Calculated properties

Calculations on tetragonal NaAg4I5 (sodium silver iodide) [I4/mmm, tetragonal] with r²SCAN yield a minimum optical phonon frequency ω_min at the Γ point (imaginary modes negative) of 19.68 cm⁻¹, a ⟨ε_∞⟩ of 5.665 and a polarization-averaged long-wavelength refractive index of 2.380.

With PET-OMAD-S (machine-learned potential), we obtain for triclinic Cd2SnPbPAs3 [P1, triclinic] a minimum optical phonon frequency ω_min at the Γ point (imaginary modes negative) of 43.81 cm⁻¹.

With r²SCAN, we obtain for trigonal In2Al4AsSb5 [P3m1, trigonal] (on the lattice of Ga2Al4AsSb5) a minimum optical phonon frequency ω_min at the Γ point (imaginary modes negative) of 24.39 cm⁻¹.

With SevenNet-0 (machine-learned potential), we obtain for tetragonal Li2ZnPbO4 (lithium zinc lead oxide) [I-42m, tetragonal] a minimum optical phonon frequency ω_min at the Γ point (imaginary modes negative) of 99.75 cm⁻¹.